Calculated properties

At the r²SCAN+rVV10 level, AlMe2Cl adsorbed on amorphous Ta2O5 with 4.7 OH per nm² (not dissociated, surface concentration 0.79E14 cm-2) (remark: one small patch, and a learned potential made the glass; the surface is metastable, as it has a lower form) shows a net QTAIM charge of the adsorbate of 0.09 e and a change in vacuum level on adsorption of 0.57 eV.
At the r²SCAN+rVV10 level, SiH3(NMe2) on the adsorbate-free Cu(100) surface (not dissociated, surface concentration 0.99E14 cm-2) shows a net QTAIM charge of the adsorbate of -0.24 e and a work function shift upon adsorption of -0.62 eV.
At the rev-vdW-DF2 level, the reaction CH2CH* + O* → C2H2* + OH* on Mo(110) (remark: this method missed its lab check; a lower path, on which other bonds change too, may exist) shows a ΔE‡ from the separately adsorbed reactants of 1.31 eV.
According to transition-state theory on rev-vdW-DF2//r²SCAN+rVV10, MoOF4 adsorbed on β-Si$_3$N$_4$(0001) with surface group densities of 6.0 nm⁻² (OH) and 6.0 nm⁻² (NH) (1.50 nm² of surface per supercell) (remark: not checked against measurements; includes a surface proton's move; the slab has a lower form) has an Arrhenius activation energy for molecular desorption (250 °C) of 0.84 eV, a log10 of the rate coefficient for molecular desorption in s⁻¹ at 150 °C of 7.1, a log10 of the rate coefficient for molecular desorption in s⁻¹ at 250 °C of 9.1, a log10 of the rate coefficient for molecular desorption in s⁻¹ at 350 °C of 10.4 and a log10 of the rate coefficient for molecular desorption in s⁻¹ at 450 °C of 11.3.
At the r²SCAN-D4//ωB97X-D3(BJ) level, gaseous Ru(N2) (name: (dinitrogen)ruthenium) (remark: not checked against measurements) shows an IP_vert of 7.49 eV, a first adiabatic ionization energy of 7.46 eV, an EA (vertical) of 1.04 eV, an adiabatic EA of 1.16 eV and a vertical electron detachment energy of the anion of 1.13 eV.
According to PBE0-D3(BJ)//ωB97X-D3(BJ), dissociative electron attachment to gas-phase SnHCl$_2$ yielding Cl⁻ and SnHCl (remark: not checked against measurements) has a thermochemical reaction threshold ΔE(0 K) of -1.00 eV.
At the RPBE//PBE0-D3(BJ) level, the gas-phase reaction Si(CH3)3(OC(CF3)(CHC(CF3)(O))) → Si(CH3)3(OH) + CF3CCC(CF3)O (remark: not checked against measurements) shows a Δ$_r$H(298 K) of 133.8 kJ/mol.
According to LAK on r²SCAN geometries, an H on metal at an O vacancy holding one H (charge -1; with two electrons trapped on metals) in a-InGaZnO (In:Ga:Zn = 1:2:1) (remark: such values missed their lab check, which had only other elements; a learned potential made the glass; some sites may ionize in a larger cell; some sites aren't minima in HSE06; some sites include a lasting rearrangement of the glass; most sites are probably less stable than at charge +1) has a mean magnitude of the ²H quadrupolar coupling constant C_Q over 12 sites of 0.073 MHz, a min abs(C_Q) for ²H over 12 sites of 0.030 MHz, a max. absolute ²H QCC (C_Q, 12 sites) of 0.092 MHz and a 1σ spread in the magnitude of C_Q(²H) across 12 sites of 0.018 MHz.